{"compound": "hafnon (hafnium silicate)", "system": "(Al_Si + Vac_O) complex, charge +1, atom: O with 1 Al at 1.71 Å and 2 Hf at 2.03 to 2.27 Å, 1.7 Å from the defect", "method": "PBEsol ΔSCF on r2SCAN geometries", "remark": "such values missed their lab check", "change in oxygen 1s binding energy from its perfect-crystal value [eV]": -0.84}
{"compound": "Si0.5Ge0.5(100) with OH on the Si atom and H on the Ge atom of every dimer, alternating sides along the row", "system": "gain peak (mostly the antisymmetric C-H stretch of CH3 bonded to Si) in the infrared difference spectrum (after less before, reacting groups only, field normal to the surface, 20 cm-1 line width) of the step O-H* + SiMe3(NMe2) → O-SiMe3* + HNMe2, computational cell 1.2 nm² in area", "method": "r2SCAN+rVV10", "remark": "one random arrangement of the alloy; the product may have lower forms", "harmonic frequency [cm^-1]": 3076}
{"compound": "magnesium oxide", "space_group": "No. 225", "system": "point defect Cd_Mg, charge +1, spin 1/2, about D2h symmetry, nucleus: Cd with 6 O at 2.14 to 2.22 Å, part of the defect, 2.14 Å from the atom with the most spin", "method": "HSE06", "site spin magnetisation (Voronoi-cell integration) [electrons]": 0.124, "l = 0 projected spin population in the atom's PAW sphere [electrons]": -0.021, "p-projected spin magnetization within the atom's PAW sphere [electrons]": -0.024, "Nd↑ − Nd↓ in the atom's PAW sphere [electrons]": 0.160}
{"compound": "rutile GeO2, clean (110) surface", "system": "ordered monolayer of the phosphonic acid C6H7O3P (R-PO(OH)2 → RPO3H* + H*, R = phenyl, H* on a surface anion)", "method": "r2SCAN+rVV10 on rev-vdW-DF2 geometries", "remark": "this kind of calculation missed its lab check; sensitive to the slab's thickness; at one density or more, not every molecule is bonded to the surface; at one density or more, protons moved, so the layer isn't quite the equation's product; at one density or more, a proton has passed between the heads, so the equation gives their average form", "optimal packing density among 2.8, 3.74 and 4.2 (lowest energy per molecule) [molecules/nm²]": 2.80}
{"compound": "the gas-phase dissociative electron attachment e⁻ + Co(CO)2(NO)(NMe3) → Co(CO)2(NMe3)⁻ + NO", "method": "B2GP-PLYP-D3(BJ)//ωB97X-D3(BJ)", "remark": "not checked against measurements; the double hybrid and the other functionals disagree", "thermochemical threshold Eth(0 K) [eV]": -1.59}
{"compound": "rhodium", "space_group": "No. 225", "system": "fully relaxed (001)[110] shear deformation", "method": "r²SCAN", "remark": "past the first instability in r2SCAN", "d(Rh–Rh) (most elongated Rh–Rh bond, shear strain γ = 14%) [Å]": 2.860, "d(Rh–Rh) (most elongated Rh–Rh bond, shear strain γ = 17.5%) [Å]": 2.914, "d(Rh–Rh) (most elongated Rh–Rh bond, shear strain γ = 18.6%) [Å]": 2.931, "d(Rh–Rh) (most elongated Rh–Rh bond, shear strain γ = 21%) [Å]": 2.972, "d(Rh–Rh) (most elongated Rh–Rh bond, shear strain γ = 24.5%) [Å]": 3.033}
{"compound": "reaction Mo(C6H6)2* → Mo(cyclo[CCHCHCHCHCH])(C6H6)* + H* on Si-terminated tetragonal MoSi2(112) precovered with 4.8 CH3 per nm²", "system": "slab area 1.65 × 10⁻¹⁴ cm² per cell", "method": "harmonic transition-state theory on RPBE//rev-vdW-DF2", "remark": "the barrier may be too high, as the path starts above the reactants' lowest state; the barrier may be too low, as DFT didn't follow the whole path; DFT didn't follow the whole path; may be too fast, as any rise to the separated fragments isn't counted", "log10(sr) at 300 °C, with sr the reactive sticking coefficient without blocking by the layer": -28.0}
{"compound": "cobalt disilicide", "space_group": "No. 225", "measured": "formation enthalpy -102.9 kJ/mol, or -0.3555 eV/atom", "method": "RPBE on rescaled r2SCAN geometries", "formation energy [eV/atom]": -0.4}
{"compound": "gas-phase formation of GaF2I and SiH2FI from GaF3 and SiH2I2 via ligand exchange", "method": "transition-state theory with Eckart tunneling on r2SCAN-D4//ωB97X-D3(BJ)", "remark": "not checked against measurements; overstated, as the saddle lies below the reactants", "log10 of the bimolecular rate constant in cm³/(molecule·s) at 100 °C (high-pressure limit)": -9.6, "log10 of the bimolecular rate constant in cm³/(molecule·s) at 200 °C (high-pressure limit)": -9.9, "log10 of the bimolecular rate constant in cm³/(molecule·s) at 300 °C (high-pressure limit)": -10.4, "log10 of the bimolecular rate constant in cm³/(molecule·s) at 400 °C (high-pressure limit)": -10.9}
{"compound": "boron arsenide", "space_group": "No. 216", "system": "constant hydrostatic P = 4 GPa, tension ∥ [100], other σij relaxed, σ and ε referenced to the state under P alone", "method": "r²SCAN", "transverse strain ε⊥ orthogonal to [010] and the load under an applied tensile strain of 15% [%]": -1.7, "transverse strain ε⊥ orthogonal to [010] and the load under an applied tensile strain of 17.5% [%]": -1.8, "transverse strain ε⊥ orthogonal to [010] and the load under an applied tensile strain of 20% [%]": -1.8, "transverse strain ε⊥ orthogonal to [010] and the load under an applied tensile strain of 22.5% [%]": -1.8, "transverse strain ε⊥ orthogonal to [010] and the load under an applied tensile strain of 25% [%]": -1.7, "transverse strain ε⊥ orthogonal to [010] and the load under an applied tensile strain of 27.5% [%]": -1.7}
{"compound": "I-terminated Si(100)-(2×1) (one I per dimer atom)", "system": "etch step (*Si)2(*SiI)SiI + H2O(g) + H2O(g) → (*Si)2(*SiI)Si(OH) + HI(g) + H2O(g) (H2O replacing I, with a second H2O as the proton's relay), simulation box with 1.18 nm² in-plane area", "method": "rev-vdW-DF2//r2SCAN+rVV10", "remark": "r2SCAN+rVV10 missed its lab check on barriers; a higher saddle may lie on the way; includes the strain of a crowded layer", "energy barrier from the adsorbed reactants to the transition state [eV]": 1.01, "ΔETS vs. isolated reactants [eV]": 0.45}
{"compound": "low-cristobalite SiO2(101) with 4.9 F per nm²", "system": "ligand transfer F* + GaCl3 → Cl* + GaFCl2, which hands Cl to a top Si atom (originally bonded to 3 O and 1 F), periodic surface cell, 1.63 nm² in area", "method": "transition-state theory on rev-vdW-DF2//r2SCAN+rVV10", "remark": "r2SCAN+rVV10 missed its lab check on barriers; a higher saddle may lie on the way", "log10 of the rate per empty site in s⁻¹ for gas-phase reactant at 1 Torr crossing the barrier at 150 °C": -9.8, "log10 of the rate per empty site in s⁻¹ for gas-phase reactant at 1 Torr crossing the barrier at 250 °C": -7.8, "log10 of the rate per empty site in s⁻¹ for gas-phase reactant at 1 Torr crossing the barrier at 350 °C": -6.3, "lg(k/s⁻¹) at 150 °C, reactant already adsorbed": -2.2, "lg(k/s⁻¹) at 250 °C, reactant already adsorbed": 0.5, "lg(k/s⁻¹) at 350 °C, reactant already adsorbed": 2.4}
{"compound": "dinickel silicide", "space_group": "No. 62", "system": "Br bound to the Si vacancy", "method": "PBEsol on rescaled r2SCAN geometries", "remark": "not checked against measurements; the whole cell distorts with the interstitial, so it may depend much on the cell's size; the small cell strains the interstitial, raising its energy", "log₁₀(N_vac/N_host) for a trapped Br fraction of 0.5 at T = 100 °C": -71.5, "log₁₀(N_vac/N_host) for a trapped Br fraction of 0.5 at T = 400 °C": -39.6, "log₁₀(N_vac/N_host) for a trapped Br fraction of 0.5 at T = 800 °C": -24.9}
{"compound": "4H-SiC", "space_group": "P63mc", "system": "As on Si's site next to Cl on C's site, in its lowest form at each charge", "method": "DD-r2SCAN", "remark": "not checked against measurements", "ΔV_rel (q = +2, EF = EV) [Å³]": 14.8, "V_rel (q = +2, EF = CBM) [Å³]": 15.7, "∂E^f/∂ε_biax, (001) plane, tensile ε > 0, q = +2, EF = VBM [meV/%]": -473, "rate of change of the formation energy with uniaxial-stress tensile strain along [100], q = +2, Fermi energy at the valence band edge, lowest value over orientations [meV/%]": -199, "formation energy change per unit tensile strain under [100] uniaxial stress, highest value over orientations, q = +2, EF at the valence band maximum [meV/%]": -168}
{"compound": "polar o-HfO2 with 6.25% of the cations replaced by Gd and 1.56% of the O sites left vacant as compensation", "system": "(001) film, -3% biaxial strain, Hf30Gd2O63 SQS cell, homogeneous polarization switching with polar and spacer layers interchanged", "method": "PBEsol", "remark": "not checked against measurements", "ferroelectric switching energy barrier [meV per formula unit]": 66.4, "E_reversed − E_initial (dopants fixed in place) [meV per formula unit]": 27.1, "half the switched polarization along c [μC/cm2]": 58.2}
{"compound": "YAG (Y3Al5O12)", "space_group": "Ia-3d", "system": "Sc on Y's site", "method": "r2SCAN with HSE06 band edges + a polaron self-interaction correction", "zero-phonon energy for electron capture at a centre of charge +1 [eV]": 5.33, "Franck-Condon shift dFC for capture of an electron by a center of charge +1 [eV]": 1.51, "average phonon energy ⟨ħω⟩ for electron trapping at a defect of charge +1 [meV]": 63, "Huang–Rhys factor (lower bound) for electron capture in the +1 charge state": 24.0, "classical barrier for nonradiative electron capture in the +1 charge state [eV]": 2.42, "300 K emission peak width (FWHM) for capture of a CBM electron by the +1 charge state [eV]": 0.79}
{"compound": "amorphous In-Zn oxide (In:Zn = 5:1)", "system": "In atom (bonded to 6 O; 2.65 Å from the defect) (the higher in coupling of 2 such) at interstitial H (charge -1; as a hydroxyl; nearest metals Zn at 2.4 Å, In at 2.6 Å, In at 2.6 Å, In at 2.7 Å and In at 2.9 Å)", "method": "LAK on r2SCAN geometries", "remark": "such values missed their lab check, which had only other elements; a learned potential made the glass; metals trap two of the electrons, and in HSE06 such forms are almost never as stable as charge +1; includes a lasting rearrangement of the glass", "QCC C_Q for In-115 [MHz]": 159}
{"compound": "V_P + H near the interface of In0.5Ga0.5As strained to the in-plane lattice of InP(001)", "system": "2.3 Å from interface 1 on the InP side", "method": "HSE06", "remark": "one site in one model; not checked against measurements", "energy gain on capture of a neutral H atom from vacuum (Fermi level at the In0.5Ga0.5As conduction-band minimum, positive if exothermic) [eV]": 2.34}
{"compound": "c-boron nitride", "system": "(Mg_B + H_i) complex, most stable configuration of each charge state", "method": "DD-r2SCAN", "remark": "not checked against measurements", "algebraically smallest eigenvalue of Pij, the elastic dipole tensor, in the 0 charge state (positive if the crystal expands) [eV]": 27.0, "second-largest principal component of the elastic dipole tensor for charge state 0 (positive if the defect expands the lattice) [eV]": 33.0, "P1 in the 0 charge state (elastic dipole principal values ordered P1 ≥ P2 ≥ P3, positive for dilatation of the crystal) [eV]": 33.0}
{"compound": "aqueous [Ag(C2O4)2]³⁻ ion", "system": "roughly T-shaped, singlet, ligand bound by 3 carboxyl O; ligand, in any protonation state: oxalate", "method": "ωB97M-V/SMD//B3LYP-D4 with no outer waters", "highest occupied MO energy [eV]": -8.742, "LUMO energy (may be a diffuse state) [eV]": 0.850, "ΔG_solv (implicit solvent) [kJ mol⁻¹]": -1496.2, "dipole moment μ about the centre of mass [D]": 6.58}
{"compound": "stack of HfO2 (monoclinic, (010) orientation) between TiN(001) electrodes with its oxygen content raised by 7.5 atoms/nm²", "system": "added N atom (bonded to 1 N at 1.40 Å and 3 Ti at 2.04 to 2.16 Å; in the electrode's outer plane) at interstitial N (in the electrode's outer plane) in a stack", "method": "LAK ΔSCF on r2SCAN geometries", "remark": "atoms' shifts narrowly missed their lab check; one small model of the interface; includes a wider rearrangement of the stack", "Fermi-level-referenced N 1s binding energy (calibrated with one measured line) [eV]": 397.34, "N 1s core-level shift relative to the mean binding energy inside the defect-free electrode [eV]": 0.34}
{"compound": "the aqueous cleavage of the Si-Si bond of SiF3-SiH3 (a cluster model of silicon) by HF2⁻ with NH4⁺", "system": "3 further explicit waters, etchant at 1 mol/L, its parts already together, associative path", "method": "B3LYP-D4/C-PCM", "remark": "this method missed its lab check", "Gibbs free energy increase at 25 °C between the two points that define the ωB97M-V barrier [kJ mol⁻¹]": 84.6}
{"compound": "cristobalite-like germanium diselenide", "space_group": "No. 122", "system": "point defect Rh_Ge", "method": "DD-RSH-CAM", "remark": "less sure for a partly filled d or f shell", "trap level Et − Ev (1+/0) [eV]": 0.49, "trap depth Ec − Et (1+/0) [eV]": 2.37, "trap level Et − Ev (0/1-) [eV]": 1.10, "trap depth Ec − Et (0/1-) [eV]": 1.75, "trap level Et − Ev (1-/3-) [eV]": 2.27, "trap depth Ec − Et (1-/3-) [eV]": 0.58}
{"compound": "rutile SnO2, clean (110) surface", "system": "ordered monolayer of the thiol C11H24OS (R-SH → RS* + H*, R = 11-hydroxyundecyl, H* on a surface anion), molecular coverage 3.11 nm⁻², 2 per periodic cell", "method": "r2SCAN+rVV10 on rev-vdW-DF2 geometries", "remark": "not checked against measurements; sensitive to the slab's thickness", "SAM formation energy per molecule vs the unfunctionalized surface and gas-phase precursor (negative if exothermic) [eV]": -3.05}